| Formula | Case | Functional | Remark | C_Q (e²qQ/h) of ¹⁷O [MHz] | Quadrupolar asymmetry parameter ηQ |
|---|---|---|---|---|---|
| amorphous InGaZnO4 cooled from the melt at 3 K/ps | O atom (bonded to 1 Ga and 3 Zn; 2.68 Å from the defect) at interstitial H (charge -1; as H on metal; nearest metals Zn at 1.6 Å, Ga at 2.0 Å, Zn at 2.2 Å, Zn at 2.8 Å and Ga at 2.9 Å) | r2SCAN meta-GGA | such values missed their lab check; a learned potential made the glass; usually not the lowest form at this charge | 2.00 | 0.70 |